Calculated properties

At the PBEsol on HSE06 geometries level, N(C)-S(C) in carbon [Fd3̄m] (charge 0, spin 1/2, about Cs symmetry, nucleus: C with 4 C at 1.53 to 1.57 Å, 2.89 Å from the atom with the most spin, mean of 2 alike) (remark: this charge is never the stable one) shows a ¹³C isotropic hyperfine parameter a_iso of 27.1 MHz, a dipolar part of the ¹³C hyperfine interaction, (A∥ − A_iso)/2 of 0.27 MHz and a N↑ − N↓ in the atom's Voronoi cell of 0.009 electrons.
At the DD-PBE0 on HSE06 geometries level, Si(C)-Cᵢ in 4H-silicon carbide (4H polytype, charge +1, spin 1/2, on the quasi-cubic site of C, about Cs symmetry, nucleus: C with 4 Si at 1.85 to 1.89 Å, 3.97 Å from the atom with the most spin, mean of 2 alike) (remark: this charge is never the stable one) shows a ¹³C isotropic hyperfine parameter a_iso of 9.49 MHz, a dipolar part of the ¹³C hyperfine interaction, (A∥ − A_iso)/2 of 1.59 MHz and a N↑ − N↓ in the atom's Voronoi cell of 0.015 electrons.